Compound, Space group, Theory, Vibrationally corrected r²SCAN volume at 300 K [Å³ per atom]
PtTiO₄, "I4₁md, No. 109", "r2SCAN, at 300 K with vibrations", 10.79